Simulation summary

Within HSE, RbLiSnBr5Cl (space group #1) is found to have an energy of mixing from RbLiSnCl6 and RbLiSnBr6 in the P312 structure of 0.229 meV/atom. Within WC, RbLiSnBrCl5 (space group #1) (remark: doubtful: it includes the strain energy of another functional's geometry) is found to have an energy of mixing from RbLiSnCl6 and RbLiSnBr6 in the P312 structure of -0.123 meV/atom.